{"formula": "AlB2-type HfB2", "case": "Ni_Hf defect, site fraction 1/8", "xc": "DFT-LDA", "remark": "doubtful: it includes the strain energy of another functional's geometry", "substitution energy E_sub [eV]": 4.82}
{"formula": "chalcopyrite CuGaSe2", "case": "Hg_Ga defect, site fraction 1/8", "xc": "GGA-PBEsol", "substitution energy E_sub [eV]": 1.23}
{"formula": "SnSi4C5", "sg": "P3m1", "case": "Sb substituting for Si (site 1 of 4), 1 in 16", "xc": "r²SCAN", "remark": "doubtful", "substitution energy E_sub [eV]": 4.33}
{"formula": "Cu3PS2Se2", "sg": "Pmn21, #31", "case": "Sb_Se defect (site 1 of 2), site fraction 1/8", "xc": "r²SCAN+D4", "remark": "doubtful: it includes the strain energy of another functional's geometry", "substitution energy E_sub [eV]": 1.42}
{"formula": "alpha-cristobalite GeO2", "sg": "P41212", "case": "Ir substituting for Ge, 1 in 8", "xc": "OFR2", "remark": "doubtful: it includes the strain energy of another functional's geometry", "substitution energy E_sub [eV]": 5.44}
{"formula": "HfVS2Te2", "sg": "P2/m", "case": "Sb substituting for Te, 1 in 8", "xc": "rVV10", "substitution energy E_sub [eV]": 1.03}
{"formula": "Y2CI2", "sg": "R-3m, #166", "case": "Si_C defect, site fraction 1/7", "xc": "PET-MAD-S 1.6+D3(BJ) (machine-learned potential)", "substitution energy E_sub [eV]": -0.05}
{"formula": "Pb4Cd2SnTe7", "sg": "Cm", "case": "Sb substituting for Pb (site 2 of 4), 1 in 12", "xc": "MACE-MPA-0 (machine-learned potential)", "substitution energy E_sub [eV]": 0.56}
{"formula": "Zr3Cu4Ge2", "sg": "P31m", "case": "Pt substituting for Cu (9-fold site), 1 in 12", "xc": "r²SCAN", "substitution energy E_sub [eV]": -1.28}
{"formula": "ZrPdAs", "sg": "P31m, #157", "case": "Hf_Zr defect, site fraction 1/9", "xc": "PET-OMat-S (machine-learned potential)", "substitution energy E_sub [eV]": 0.39}
{"formula": "Pt2CuAl", "sg": "P4/mmm, #123", "case": "Ni_Al defect, site fraction 1/8", "xc": "GGA-PBEsol", "substitution energy E_sub [eV]": 2.47}
{"formula": "ZrSe3", "sg": "P21/m, #11", "case": "Ir_Se defect (site 3 of 3), site fraction 1/24", "xc": "r²SCAN+D3(BJ)", "remark": "doubtful: it includes the strain energy of another functional's geometry", "substitution energy E_sub [eV]": 4.07}
{"formula": "La2Rh3ZnSi4", "sg": "P-4m2, #115", "case": "Co_Rh defect (5-fold site), site fraction 1/12", "xc": "r²SCAN", "substitution energy E_sub [eV]": 0.93}
{"formula": "Sc2AlSi2", "sg": "P4/mbm, #127", "case": "Cd_Al defect, site fraction 1/6", "xc": "PET-MAD-S 1.6 (machine-learned potential)", "substitution energy E_sub [eV]": 0.53}
{"formula": "Pd2MnTe4", "sg": "I41/amd, #141", "case": "As_Te defect, site fraction 1/16", "xc": "r²SCAN", "remark": "doubtful", "substitution energy E_sub [eV]": 0.41}
{"formula": "BaSrRhGe", "sg": "R3m, #160", "case": "Mg_Sr defect, site fraction 1/7", "xc": "SG4", "substitution energy E_sub [eV]": 0.70}
{"formula": "Pt2In3", "sg": "P-3m1, #164", "case": "Au_In defect (11-fold site), site fraction 1/18", "xc": "HSE", "remark": "doubtful", "substitution energy E_sub [eV]": 0.77}
{"formula": "Ge7Si5C2", "sg": "R3m", "case": "Sn substituting for Ge (site 7 of 7), 1 in 21", "xc": "HSE", "substitution energy E_sub [eV]": 1.01}
{"formula": "Cd2ZnSeTe2", "sg": "Cm, #8", "case": "P_Se defect, site fraction 1/6", "xc": "HSE", "remark": "doubtful: it includes the strain energy of another functional's geometry", "substitution energy E_sub [eV]": 2.38}
{"formula": "L21 TiCu2Al", "case": "Ag_Cu defect, site fraction 1/16", "xc": "optB86b-vdW", "remark": "doubtful: it includes the strain energy of another functional's geometry", "substitution energy E_sub [eV]": 0.64}
{"formula": "PuH3", "sg": "P63/mmc, #194", "case": "Hf_Pu defect, site fraction 1/6", "xc": "PET-OMat-S (machine-learned potential)", "substitution energy E_sub [eV]": 0.04}
{"formula": "SnSb2Te4", "sg": "R-3m, #166", "case": "Pb_Sn defect, site fraction 1/4", "xc": "DFT-LDA", "substitution energy E_sub [eV]": -0.09}
{"formula": "Ru3CoAl4", "sg": "P4/mmm", "case": "Ga substituting for Co, 1 in 4", "xc": "MS0", "remark": "doubtful: it includes the strain energy of another functional's geometry", "substitution energy E_sub [eV]": 0.73}
{"formula": "HfSe3", "sg": "P21/m, #11", "case": "Ce_Hf defect, site fraction 1/8", "xc": "r²SCAN+D3(BJ)", "substitution energy E_sub [eV]": -0.79}